compound & space group & functional & remark & m$_e$* [m₀] \\
\hline
tetragonal In$_2$GeS & I-42d & r2SCAN & - & 0.03 \\
monoclinic Ca$_2$MgS$_3$ & Cc & vdW-DF-cx & - & 0.34 \\
monoclinic NaLi$_2$Lu$_3$S$_6$ & C2/m & AK13 & doubtful & 0.61 \\
cubic Sr$_4$Zr$_3$PbO$_{12}$ & Im-3m & PBEsol & - & 0.36 \\
orthorhombic Mg$_2$NiO$_3$ & Immm & r2SCAN+rVV10 & doubtful & 2.28 \\
cubic Sr$_2$ScNbO$_6$ & Fm-3m & PBEsol & - & 0.57 \\
tetragonal ordered Rb$_2$Te$_{0.5}$Se$_{0.5}$ & P4/mmm & TM & - & 0.32 \\
Zn8S3SeTe4 & P3m1 & EV93 & - & 0.19 \\
Ag4Sn2S2Te3Se & P1 & HISS & - & 0.14 \\
hexagonal CaCdPH & P6$_3$mc & PBEsol+D3(BJ)-ATM & - & 0.43 \\
CaAl2S4 & Cccm & LDA & - & 0.84 \\
Sr2CdPbS4 & P2/m & r2SCAN & - & 0.29 \\
Lu2NbBiO8 & C2 & PBEsol & - & 1.16 \\
Ge2HfO4 & P42/mbc & N12 & - & 0.67 \\
orthorhombic BaSrCaAs$_2$ & Cmc2$_1$ & optB88-vdW & - & 0.39 \\
Cs2PdSe2 & Immm & HSE06 & - & 0.89 \\
trigonal Ca$_2$MgO$_3$ & P-3m1 & LDA & - & 0.63 \\
CsKBi2O5 & P1 & PBEsol & - & 1.28 \\
rhombohedral LaZnAsO & R-3m & r2SCAN & - & 0.22 \\
monoclinic Rb$_2$Li$_2$PbO$_4$ & C2/m & PBEsol & - & 0.41 \\
monoclinic K$_2$Li$_2$TiSe$_4$ & C2/m & r2SCAN & doubtful & 0.55 \\
orthorhombic HgPbSe$_2$ & Pmc2$_1$ & mBJ & - & 0.58 \\
triclinic NaAg$_2$BiBr$_4$Cl$_2$ & P1 & TM & - & 0.94 \\
tetragonal ordered Sr$_{0.8}$Ba$_{0.2}$S & I4/mmm & mBEEF & - & 0.48 \\
monoclinic In$_2$GaSe$_3$ & C2/m & LDA & - & 0.14 \\
monoclinic ordered Ba$_{0.5}$Sr$_{0.5}$SnSe$_2$ & P2/m & WC & - & 0.21 \\
Na7LiS4 & Pm & r2SCAN+D3(BJ)-ATM & - & 0.30 \\
cubic RbVN$_2$ & Fd-3m & N12-SX & - & 0.29 \\
trigonal CsKHfF$_6$ & P312 & rev-vdW-DF2 & - & 0.61 \\
rhombohedral As$_2$S$_2$Se & R3m & LDA & - & 0.27 \\
Ga2AlP2As & Cm & optB88-vdW & - & 0.11 \\
Na2CdSiSe4 & I-4 & PBEsol & - & 0.22 \\